Simulation summary

ScPS4 [C2/m] / r2SCAN+D4 / ΔE_f: -1.08 eV per atom
rhombohedral Cl1 Nb1 S1 [R3m, No. 160] / HSE06 / theoretical VBM–CBM gap: 1.32 eV
trigonal Mg1 O9 Pb3 Ta2 [P3m1, No. 156] / r2SCAN / ΔE_f: -2.40 eV per atom
CdI2-type SiS2 [P-3m1] / HSE06 / theoretical VBM–CBM gap: 2.22 eV
CaNbVO6 [P1] / PBEsol / theoretical VBM–CBM gap: 2.68 eV
tetragonal Ce1 O4 Th1 [P4/mmm, No. 123] / r2SCAN / ΔE_f: -3.95 eV per atom
hexagonal Cu1 Sr1 [P63/mmc, No. 194] / r2SCAN, from the optical spectrum / free-carrier plasma energy: 3.92 eV
orthorhombic Cu1 Rb2 S4 Ta1 [Fddd, No. 70] / DD-r2SCANH with spin-orbit coupling / theoretical VBM–CBM gap: 4.28 eV
monoclinic Ca1 Ge1 P2 S6 [Pc, No. 7] / r2SCAN+rVV10 / mean refractive index change per unit pressure: 68.39 10⁻³ per GPa / max. stress optical coefficient (SOC): 33.99 per TPa / max. AOFM for longitudinal acoustic waves: 168 10⁻¹⁵ s³/kg / Brillouin figure (n⁷p²/ρv)_max: 3450 10⁻⁹ m² s/kg
triclinic At6 Br1 I1 Rb2 [P1, No. 1] / r2SCAN+rVV10 / min ω_opt(Γ): 17 cm^-1 / ω_max(Γ) with LO–TO splitting: 136 cm^-1
cubic Tl [Im-3m, No. 229] / r2SCAN+rVV10 / magnetic moment: 0.00 μ_B/atom
rhombohedral C2 Ca1 K2 O6 [R-3m, No. 166] / HSE06 / theoretical VBM–CBM gap: 6.18 eV